Compound	Symmetry	Case	Method	Result
Ti4PdCu	Cmmm	-	PET-OMat-S (machine-learned potential)	polycrystalline shear modulus in the Voigt-Reuss-Hill approximation 36.81 GPa; Hill-averaged Young's modulus 100.5 GPa; total-energy difference E − E_P4/mmm 10.52 meV per atom; Poisson's ratio (Voigt–Reuss–Hill average) 0.365; longitudinal acoustic velocity (polycrystalline average) 5.237 km s⁻¹; aggregate shear-wave velocity V_S 2.415 km s⁻¹
RhCo3Ag3Cu	P-4m2	-	PET-OMat-S (machine-learned potential)	polycrystalline shear modulus in the Voigt-Reuss-Hill approximation 26.82 GPa; Hill-averaged Young's modulus 75.71 GPa; C11 150.0 GPa; C12 143.7 GPa; C13 128.2 GPa; C33 184.2 GPa
ordered In0.875Al0.125Sb	Amm2	-	PET-OMat-S (machine-learned potential)	polycrystalline shear modulus in the Voigt-Reuss-Hill approximation 17.67 GPa; Hill-averaged Young's modulus 46.44 GPa; Poisson's ratio (Voigt–Reuss–Hill average) 0.314; hardness (Vickers, empirical estimate) 2.668 GPa; longitudinal acoustic velocity (polycrystalline average) 3.525 km s⁻¹; aggregate shear-wave velocity V_S 1.835 km s⁻¹
WIr2Co	Amm2	-	MACE-MPA-0 (machine-learned potential)	polycrystalline shear modulus in the Voigt-Reuss-Hill approximation 189.2 GPa; Hill-averaged Young's modulus 483.1 GPa; total-energy difference E − E_Cmcm 16.11 meV per atom; Poisson's ratio (Voigt–Reuss–Hill average) 0.276; longitudinal acoustic velocity (polycrystalline average) 5.701 km s⁻¹; aggregate shear-wave velocity V_S 3.170 km s⁻¹
CaB4O7	Cmcm	-	r²SCAN	polycrystalline shear modulus in the Voigt-Reuss-Hill approximation 116.2 GPa; Hill-averaged Young's modulus 291.3 GPa; Poisson's ratio (Voigt–Reuss–Hill average) 0.254; longitudinal acoustic velocity (polycrystalline average) 10.40 km s⁻¹; aggregate shear-wave velocity V_S 5.971 km s⁻¹
BeZnSi2As4	I-42m	-	MACE-MPA-0 (machine-learned potential)	polycrystalline shear modulus in the Voigt-Reuss-Hill approximation 37.09 GPa; Hill-averaged Young's modulus 95.75 GPa; C11 108.5 GPa; C12 58.85 GPa; C13 60.06 GPa; C33 111.0 GPa
AcRuCoO6	P312	-	PET-OMat-S (machine-learned potential)	polycrystalline shear modulus in the Voigt-Reuss-Hill approximation 40.83 GPa; Hill-averaged Young's modulus 110.7 GPa; C11 214.4 GPa; C12 118.2 GPa; C13 85.81 GPa; C33 160.1 GPa
ordered Sn0.5Ge2.5N4	F-43m	on the lattice of SnSi5N8	PET-OMAD-S (machine-learned potential)	polycrystalline shear modulus in the Voigt-Reuss-Hill approximation 163.8 GPa; Hill-averaged Young's modulus 433.4 GPa; C11 539.2 GPa; C12 343.4 GPa; C44 231.3 GPa; Poisson's ratio (Voigt–Reuss–Hill average) 0.323
RePd12	Im-3	-	PET-OMat-S (machine-learned potential)	polycrystalline shear modulus in the Voigt-Reuss-Hill approximation 47.59 GPa; Hill-averaged Young's modulus 129.9 GPa; C11 237.8 GPa; C12 121.1 GPa; C44 41.53 GPa; Poisson's ratio (Voigt–Reuss–Hill average) 0.365
Ta2V2NbCr7Mo4	I-42m	-	SevenNet-l3i5 (machine-learned potential)	polycrystalline shear modulus in the Voigt-Reuss-Hill approximation 42.69 GPa; Hill-averaged Young's modulus 120.8 GPa; C11 288.7 GPa; C12 208.7 GPa; C13 208.0 GPa; C33 295.6 GPa
TaRuFeIn	F-43m	-	r²SCAN	polycrystalline shear modulus in the Voigt-Reuss-Hill approximation 119.4 GPa; Hill-averaged Young's modulus 304.9 GPa; C11 374.4 GPa; C12 154.6 GPa; C44 126.2 GPa; Poisson's ratio (Voigt–Reuss–Hill average) 0.277
HfFe4Zn2Ge	P4/mmm	-	MACE-MPA-0 (machine-learned potential)	polycrystalline shear modulus in the Voigt-Reuss-Hill approximation 48.46 GPa; Hill-averaged Young's modulus 130.1 GPa; C11 229.3 GPa; C12 43.65 GPa; C13 128.6 GPa; C33 192.5 GPa